Ba₃TaNbO₈ (R3m, no. 160) | PBE | enthalpy of mixing ΔH_mix from the R3̄m end members Ba₃Nb₂O₈ and Ba₃Ta₂O₈: 0.033 meV per atom